[r2SCAN] GaZnBa in P63/mmc, no. 194: formation enthalpy = -0.4 eV per atom
[r2SCAN] Mn3YO6 in Pmc21, no. 26: formation enthalpy = -2.5 eV per atom
[r2SCAN+rVV10] TaTi2Te6 in P-31m, no. 162: formation enthalpy = -0.7 eV per atom
[r2SCAN+rVV10] Hg2SeO2F2 in P2/c, no. 13: formation enthalpy = -1.1 eV per atom
[r2SCAN] RbLuCdF6 in P-3: formation enthalpy = -3.4 eV per atom
[PBE] AlRuZrSc in F-43m, no. 216: formation enthalpy = -0.5 eV per atom
[r2SCAN] Hg3Te2Se in C2: formation enthalpy = -0.2 eV per atom
[r2SCAN+rVV10] MgSiTe3 in Pcca, no. 54: formation enthalpy = -0.4 eV per atom
[r2SCAN] Al3Ni3CoSi in P1, no. 1: formation enthalpy = -0.6 eV per atom
[r2SCAN] ReSrO2F2 in Pc, no. 7: formation enthalpy = -2.6 eV per atom
[r2SCAN] IrP3H6 in R32: formation enthalpy = -0.2 eV per atom
[r2SCAN+rVV10] beryllium phosphide in Ia-3, no. 206: formation enthalpy = -0.3 eV per atom